optB88-vdW run on zinc oxide, neutral missing zinc atom, 36-atom supercell, Zn-rich conditions (remark: doubtful: it includes the strain energy of another functional's geometry) finished: formation energy E_f = 5.64 eV
rVV10 run on 6R-tantalum disulfide (R3m, No. 160), neutral boron at an interstitial site, 24-atom supercell, S-rich conditions finished: formation energy E_f = 1.11 eV
LDA run on AlGaMgO4 (R3m, No. 160), neutral lithium at an interstitial site, 28-atom cell, μi = μi(pure element) (remark: doubtful: it includes the strain energy of another functional's geometry) finished: formation energy E_f = 0.99 eV
r2SCAN run on magnesium oxide, neutral missing magnesium atom, 32-atom supercell, O-rich conditions finished: formation energy E_f = 3.21 eV
PBEsol run on YSc2InN4 (I-4m2, No. 119), neutral scandium-on-indium antisite defect, 32-atom cell, μi = μi(pure element) (remark: doubtful: it includes the strain energy of another functional's geometry) finished: formation energy E_f = -4.39 eV
SevenNet-l3i5 (machine-learned potential) run on RhPt (R-3m), neutral Rh-on-Pt antisite, 32-atom cell, Rh-rich finished: formation energy E_f = -0.08 eV
PET-OMat-S (machine-learned potential) run on Al2PAs (Pmn21), neutral H interstitial, 32-atom cell, from the pure elements finished: formation energy E_f = 1.43 eV
PBE run on Zn6S5Se (P3m1, No. 156), neutral missing sulfur atom (site 5 of 5), 36-atom cell, μi = μi(pure element) finished: formation energy E_f = 3.56 eV
PET-OMat-S (machine-learned potential) run on CoBi (P63/mmc, No. 194), neutral missing cobalt atom, 32-atom supercell, Co-rich conditions finished: formation energy E_f = -0.42 eV
PET-OMat-S (machine-learned potential) run on SnGe4STe4 (Cm), neutral Te vacancy (site 1 of 4), 30-atom cell, from the pure elements finished: formation energy E_f = 1.93 eV
PBE run on kesterite Cu2ZnSnSe4 (I-4), neutral Cu-on-Sn antisite, 32-atom cell, from the pure elements finished: formation energy E_f = 1.08 eV
PW91 run on MgZnO2 (P3m1), neutral O vacancy (site 5 of 6), 36-atom cell, from the pure elements (remark: doubtful: it includes the strain energy of another functional's geometry) finished: formation energy E_f = 5.37 eV
PET-OMat-S (machine-learned potential) run on ordered PbSe0.6Te0.4 (C2/m, No. 12), neutral lead-on-tellurium antisite defect, 30-atom cell, μi = μi(pure element) finished: formation energy E_f = 2.21 eV
MACE-MPA-0 (machine-learned potential) run on Ba2ZnO3 (C2/c), neutral Zn interstitial, 24-atom cell, from the pure elements finished: formation energy E_f = 3.29 eV
r2SCAN run on CuAuSn (I4/mmm, No. 139), neutral missing gold atom, 30-atom cell, μi = μi(pure element) (remark: doubtful: it includes the strain energy of another functional's geometry) finished: formation energy E_f = 0.76 eV
SCAN run on ordered Hf0.125Ti0.875Si (Fmmm, No. 69), neutral missing silicon atom (site 2 of 2), 32-atom cell, μi = μi(pure element) (remark: doubtful: it includes the strain energy of another functional's geometry) finished: formation energy E_f = 1.92 eV
PBEsol run on ordered TiTa0.5Nb0.5C2 (R3m, No. 160), neutral titanium-on-niobium antisite defect, 32-atom cell, μi = μi(pure element) finished: formation energy E_f = -0.76 eV
LDA run on molybdenum mononitride (P31c, No. 159), neutral missing molybdenum atom (site 2 of 2), 48-atom supercell, N-rich conditions finished: formation energy E_f = -0.14 eV
r2SCAN run on ordered ZrSnS3.5Se0.5 (Cm, No. 8), neutral tin-on-sulfur antisite defect (site 2 of 5), 24-atom cell, μi = μi(pure element) finished: formation energy E_f = 1.30 eV
r2SCAN run on SrCaSi (Pnma), neutral Sr vacancy, 24-atom cell, from the pure elements finished: formation energy E_f = 2.94 eV
r2SCAN run on ordered W0.125Mo0.875N (Pmm2, No. 25), neutral missing nitrogen atom (site 3 of 4), 32-atom cell, μi = μi(pure element) finished: formation energy E_f = 1.52 eV
SevenNet-l3i5 (machine-learned potential) run on LiFeAs (P4/nmm), neutral H interstitial, 24-atom cell, from the pure elements (remark: doubtful: it relaxed to a cell whose proportions differ from the given one's by over 8%) finished: formation energy E_f = 0.60 eV
RPBE run on ordered InGa0.5Al0.5O3 (P-6m2, No. 187), neutral gallium-on-indium antisite defect, 30-atom cell, μi = μi(pure element) (remark: doubtful: it includes the strain energy of another functional's geometry) finished: formation energy E_f = -1.00 eV
r2SCAN+D3(BJ) run on Hf2ZrSe6 (C2/m, No. 12), neutral missing hafnium atom, 27-atom cell, μi = μi(pure element) (remark: doubtful: the cell, or its vacuum, may be too small for this result) finished: formation energy E_f = 7.57 eV